{"formula": "dissociation of adsorbed IrF6 into adsorbed IrF5 and F on Al-precovered Ir(211) (3.7 Al atoms per nm²)", "case": "1.09 nm² surface supercell", "xc": "harmonic transition-state theory on RPBE//rev-vdW-DF2", "remark": "the surface itself rearranges; may be too fast, as any rise to the separated fragments isn't counted", "log₁₀ of the surface reaction probability per collision from the gas phase at 300 °C": 0.0}
{"formula": "O transfer from adsorbed HCOOH to the surface, leaving adsorbed CHOH, on Ru(0001) already bearing 1.9 MeCp ligands per square nanometer", "case": "1.59 nm² surface supercell", "xc": "harmonic transition-state theory on rev-vdW-DF2", "remark": "this method missed its lab check on clean surfaces' barriers; any barrier to entering the layer is left out", "log10 γ (reaction probability per gas-phase collision with the surface, no blocking by the layer, 300 °C)": -3.7}